Computed values

rhombohedral Bi<sub>2</sub>Sb<sub>2</sub>Se<sub>3</sub>Te<sub>3</sub> in R3m / HSE06 / computed smallest direct gap: 0.56 eV